compound & space group & functional & result \\
\hline
monoclinic Li₃MgNbO₅ (lithium magnesium niobium oxide) & No. 15 & r2SCAN+U & net magnetization 0.00 μB/atom \\
scheelite-type europium(II) tungstate & - & DFT-r2SCAN & maximum magnetic moment on an individual atom 6.66 μ_B; magnetisation μ_0M 0.96 T; energy advantage of parallel spin alignment over the best alternative arrangement 5 meV per magnetic atom \\